Within DFT-LDA, ScNb2Ru3 in P4/mmm (on the lattice of YNb2Ru3) is found to have a density of states N(E) averaged over approximately EF ± 0.2 eV of 0.850 states/eV per atom.